{"formula": "bixbyite-type In2O3(111) with 10.1 HF per nm² adsorbed on the clean surface", "case": "1.78 nm² surface cell", "xc": "r2SCAN+rVV10", "remark": "a rebuilt layer, which a real surface needn't reach; from a provisional projection", "average O-In back-bond ICOHP before surface modification (bonds that stay intact, surface O that receives 1 added H) [eV]": -4.19, "average O-In back-bond ICOHP after surface modification (unbroken bonds, surface O with 1 added H) [eV]": -2.92}
{"formula": "InP(110) slab with 0.7 HBr per nm² adsorbed on its originally bare surface", "case": "1.47 nm² surface cell", "xc": "r2SCAN+rVV10", "remark": "from a provisional projection", "average P-In back-bond ICOHP before surface modification (bonds that stay intact, surface P that receives 1 added H) [eV]": -4.80, "average P-In back-bond ICOHP after surface modification (unbroken bonds, surface P with 1 added H) [eV]": -4.24}